First-principles data

formula  system  method  remark  electric quadrupole coupling constant C_Q of the O-17 nucleus [MHz]
a-InGaZnO4 cooled at a rate of 270 × 10¹² K/s  O atom (bonded to 1 In, 1 Ga and 1 Zn at 1.80 to 2.13 Å), defect-free, melt-quenched sample 2  r²SCAN with semicore states  such values missed their lab check; a learned potential made the glass  5.51